Simulation summary

α-Al2O3 (R-3c), Ga on Al's site next to interstitial O, charge -2, atom: Al with 7 O at 1.83 to 2.36 Å, 1.9 Å from the defect / DFT (r2SCAN) / ground-state q_Bader(Al): 2.52 e / defect-induced change in the Bader charge on aluminum: 0.00 e